According to GGA-PBEsol, Al$_{4}$InPt$_{3}$Ca$_{2}$ [P-4m2] has a mean density of states in a window of roughly ±0.4 eV centred on E$_{F}$ of 0.460 states/eV per atom.